Computed values

Mn2FeAl (F-43m), neutral Mn-on-Fe antisite, 32-atom cell, from the pure elements by PBEsol (remark: doubtful) → defect formation energy 0.04 eV
AgBiW₂O₈ (silver bismuth tungstate) (C2/m), neutral oxygen monovacancy (V_{O}) (site 2 of 5), 24-site supercell, all Δμ = 0 relative to the elemental phases by HSE06 (remark: doubtful: it includes the strain energy of another functional's geometry) → defect formation energy 4.19 eV
V₂HfTa₂C₅ (R3m), neutral vanadium monovacancy (v_{V}) (site 1 of 2), 40-site supercell, all Δμ = 0 relative to the elemental phases by PBEsol → defect formation energy 5.14 eV
Y2Sc5GaN8 (C222), neutral Sc vacancy (site 1 of 4), 32-atom cell, from the pure elements by LDA (remark: doubtful: it includes the strain energy of another functional's geometry) → defect formation energy 8.87 eV
Sr₂MgAu₃Al₄ (P4̄m2), neutral magnesium on the gold site (Mg_{Au}) (4-fold site), 30-site supercell, all Δμ = 0 relative to the elemental phases by r2SCAN → defect formation energy 1.22 eV
CaMg₆La (P6̄m2), neutral magnesium on the lanthanum site (Mg_{La}), 48-site supercell, all Δμ = 0 relative to the elemental phases by r2SCAN+SOC (remark: doubtful: it includes the strain energy of another functional's geometry) → defect formation energy 0.47 eV
Zr₅RuSb₃ (P6₃/mcm), neutral ruthenium on the zirconium site (Ru_{Zr}) (7-fold site), 36-site supercell, all Δμ = 0 relative to the elemental phases by r2SCAN → defect formation energy 1.35 eV
Mg2CdZn2O5 (C2), neutral Zn vacancy, 30-atom cell, from the pure elements by MACE-MPA-0+D3(BJ) (machine-learned potential) → defect formation energy 4.94 eV
TaCo4Ag (F-43m), neutral Ag vacancy, 24-atom cell, from the pure elements by PBEsol → defect formation energy 1.86 eV
Zr₅Sb₃P (P6₃/mcm), neutral antimony on the zirconium site (Sb_{Zr}) (17-fold site), 36-site supercell, all Δμ = 0 relative to the elemental phases by PBEsol → defect formation energy 3.63 eV
LaNi₂Al₃ (P6/mmm), neutral nickel on the aluminum site (Ni_{Al}), 36-site supercell, all Δμ = 0 relative to the elemental phases by PBEsol → defect formation energy 0.61 eV
SnZnSeTe (Cm), neutral selenium monovacancy (V_{Se}), 36-site supercell, all Δμ = 0 relative to the elemental phases by HSE06 (remark: doubtful: it includes the strain energy of another functional's geometry) → defect formation energy 1.88 eV
Ti₂AlN (R3m), neutral titanium monovacancy (V_{Ti}) (site 1 of 2), 28-site supercell, all Δμ = 0 relative to the elemental phases by r2SCAN → defect formation energy 3.71 eV
V2Cr2GaSe8 (Imm2), neutral Cr vacancy, 26-atom cell, from the pure elements by HSE06 (remark: doubtful: it includes the strain energy of another functional's geometry) → defect formation energy 3.89 eV
B2PSb (R3m), neutral Sb vacancy (site 1 of 2), 32-atom cell, from the pure elements by r2SCAN+D3(BJ) → defect formation energy 4.29 eV
Zr₈N₇ (C2/m), neutral nitrogen monovacancy (V_{N}) (site 2 of 4), supercell of 30 atoms, under zirconium-rich conditions by r2SCAN → defect formation energy -0.24 eV